Simulation summary

With r2SCAN meta-GGA, we obtain for LuZnF5 (Cm) a ρ_calc of 5.84 g cm⁻³, an E_compound − E_competing phases of 122 meV atom⁻¹ and a cohesive energy of the solid of 4.95 eV atom⁻¹. With HSE06 hybrid DFT, we obtain for BeRbF₃ (Pm3̄m, no. 221) a theoretical E_g (direct) of 9.49 eV, a ρ_calc of 4.53 g cm⁻³ and an E_compound − E_competing phases of 488 meV atom⁻¹. Calculations on Pt₂SrSb₂ (P4/nmm, no. 129) with r2SCAN meta-GGA yield a formation energy per atom of -0.85 eV atom⁻¹. With r2SCAN meta-GGA, we obtain for Tl₂Pd₆B (Fm3̄m, no. 225) a magnetic moment per atom of 0.00 μB per atom.